Calculated properties

- orthorhombic dicalcium silicide (space group Pnma): PET-OMAD-S (machine-learned potential) lowest optical phonon at the zone centre (negative if imaginary) 96.13 cm⁻¹
- ordered Ge0.75Si0.25O2 (space group C2), +0.8% biaxial strain in the (010) plane: PBE lowest optical phonon at the zone centre (negative if imaginary) 65.74 cm⁻¹, mean electronic relative permittivity 2.692, long-wavelength refractive index (mean over directions) 1.641